Relaxed structures from a DFT study of F on O's site next to Mg on Sc's site in Sc2O3 (Ia-3)

They can include metastable forms and reference structures, such as a clean host or a free molecule. Learned potentials proposed many of the starting structures, and made any amorphous part.

A periodic cell (FMgO95Sc63, charge -2), relaxed in r2SCAN:
160
Lattice="0 9.8338 9.8338 -9.8338 -9.8338 0 0 -9.8338 9.8338" pbc="T T T"
O -1.523 -1.172 1.072
O -3.853 -3.38 1.176
O -6.103 -5.984 1.534
Sc -7.377 -7.384 2.454
Sc -4.559 -4.938 2.461
Sc -2.459 -2.461 2.454
Sc -0.36 -0.003 2.457
O -8.677 -8.767 3.4
O -6.093 -3.844 3.396
O -3.755 -1.056 3.397
O -6.003 -8.317 3.741
O -3.872 -6.415 3.731
O -3.403 -3.733 3.849
O -1.071 -1.516 3.752
O -8.321 -6.083 3.857
O -1.528 1.168 3.855
Sc -4.921 -2.458 4.562
Sc -0.003 2.455 4.561
Sc -7.376 -9.48 4.913
Sc -2.461 -5.278 4.881
Sc -7.376 -4.557 4.924
Sc -2.46 -0.355 4.916
Sc -4.914 -7.353 5.24
Sc -0.004 -2.463 5.27
O -3.492 -8.674 5.942
O -8.32 -11 5.984
O -6.453 -6.078 5.987
O -1.526 -3.722 5.978
O -3.385 1.169 5.979
O -8.779 -8.313 6.085
O -1.043 -6.344 6.083
O -5.983 -3.395 6.082
O -3.85 -1.519 6.083
O -1.066 3.384 6.085
O -8.66 -13.678 6.438
O -6.121 -8.77 6.442
O -3.743 -5.99 6.41
O -8.668 -3.843 6.437
O -1.172 -1.06 6.438
Sc -2.356 -7.484 7.254
Sc -7.376 -12.295 7.366
Sc -9.485 -9.832 7.374
Sc -4.587 -9.829 7.374
Sc -7.379 -7.373 7.372
Sc -5.253 -4.927 7.363
Sc -0.352 -4.913 7.381
Sc -2.461 -2.46 7.372
Sc -7.401 -2.428 7.391
Sc -4.552 0 7.379
Sc -2.456 2.454 7.379
Sc -0.355 4.907 7.383
O -8.648 -15.804 8.329
O -6.097 -10.901 8.317
O -8.666 -5.982 8.317
O -3.746 -3.852 8.314
O -6.083 -1.061 8.309
O -1.172 1.065 8.305
O -1.172 -8.784 8.401
O -8.773 -11.356 8.663
O -3.857 -8.344 8.654
O -5.986 -6.438 8.659
O -1.075 -3.39 8.667
O -8.752 -1.558 8.684
O -3.851 1.524 8.655
O -1.071 6.398 8.681
O -6.448 -13.575 8.768
O -3.416 -11.023 8.782
O -8.319 -8.669 8.766
O -1.496 -6.089 8.764
O -6.433 -3.748 8.764
O -3.399 -1.17 8.771
O -1.52 3.734 8.769
Sc -4.919 -12.298 9.489
Sc -0.003 -7.376 9.49
Sc -4.922 -2.457 9.483
Sc -0.015 2.445 9.494
Sc -7.372 -15.103 9.838
Sc -7.374 -10.186 9.822
Sc -2.47 -9.488 9.833
Sc -7.381 -5.263 9.837
Sc -2.454 -4.581 9.824
Sc -7.41 -0.351 9.805
Sc -2.472 0.371 9.857
Sc -2.466 5.254 9.857
Sc -4.914 -7.383 10.167
Sc -9.826 -2.464 10.178
Sc -0.008 -2.476 10.179
Sc -4.907 2.457 10.203
O -8.315 -13.58 10.904
O -6.444 -8.668 10.897
O -3.401 -6.09 10.897
O -8.318 -3.757 10.912
O -1.52 -1.187 10.89
O -6.461 1.172 10.896
O -3.436 3.771 10.869
O -8.774 -16.264 11.011
O -5.994 -11.353 11.003
O -1.07 -8.309 11.03
O -8.771 -6.439 11.002
O -3.848 -3.399 11.005
O -5.995 -1.52 10.995
O -1.054 1.493 10.988
O -8.669 -10.905 11.339
O -6.087 -5.986 11.348
O -3.764 1.069 11.322
O -3.759 -8.762 11.36
O -1.168 -3.855 11.355
O -8.674 -1.067 11.362
O -1.179 5.975 11.375
Sc -0.332 -0.022 12.217
Mg -2.501 2.539 12.188
Sc -9.484 -14.752 12.294
Sc -7.373 -12.298 12.299
Sc -5.282 -9.827 12.289
Sc -7.407 -7.357 12.308
Sc -2.464 -7.379 12.29
Sc -9.511 -4.964 12.332
Sc -4.567 -4.912 12.288
Sc -7.38 -2.46 12.29
Sc -2.473 -2.431 12.316
Sc -5.248 0.008 12.283
O -8.736 -8.771 13.233
O -1.172 -5.988 13.23
O -6.077 -3.841 13.231
O -3.752 -1.074 13.215
O -1.178 3.788 13.24
F -1.731 1.188 13.473
O -8.774 -13.229 13.58
O -6 -8.31 13.578
O -3.857 -6.438 13.578
O -8.773 -3.401 13.589
O -1.052 -1.454 13.602
O -6.44 -10.998 13.675
O -8.28 -6.078 13.681
O -3.39 -3.751 13.685
O -6.44 -1.167 13.688
Sc -4.895 -2.429 14.395
Sc -0.096 2.359 14.488
Sc -7.374 -4.572 14.743
Sc -7.375 -9.456 14.751
Sc -2.458 -5.28 14.751
Sc -2.339 -0.312 14.907
Sc -4.915 -7.372 15.107
Sc 0 -2.461 15.122
O -8.325 -10.972 15.8
O -6.404 -6.071 15.824
O -1.523 -3.789 15.815
O -8.609 -8.191 15.892
O -5.975 -3.381 15.923
O -3.828 -1.52 15.938
O -6.046 -8.77 16.269
O -3.741 -5.985 16.27
O -1.155 -1.226 16.375
Sc -9.583 -9.694 17.032
Sc -7.339 -7.374 17.237
Sc -5.269 -4.913 17.212
Sc -2.475 -2.502 17.228
O -3.763 -3.879 18.177
O -5.958 -6.41 18.515
O -8.324 -8.654 18.579
